First-principles data

tetragonal Ag2HgSiS4 in I-42m by r2SCAN meta-GGA => electronic permittivity 6.88, ionic permittivity 6.33, refractive index 2.62, birefringence 0.117, reflectance below the gap 0.201, electronic polarisability 28.3 Å³ per formula unit
BaGa4Sb2O12 in I4/m by r2SCAN meta-GGA => highest polar longitudinal frequency 786 cm-1
Pb2BiAuTe2S3 in Pmmn by r2SCAN+rVV10 => mean on site force constant (Pb) 47 N/m, mean on site force constant (Bi) 84 N/m, mean on site force constant (Au) 142 N/m, mean on site force constant (Te) 89 N/m, mean on site force constant (S) 76 N/m
monoclinic strontium orthotitanate in P2_1/c by r2SCAN meta-GGA => rms displacement along one axis at 298 K (Sr) 0.089 Å, rms displacement along one axis at 298 K (Ti) 0.073 Å, rms displacement along one axis at 298 K (O) 0.105 Å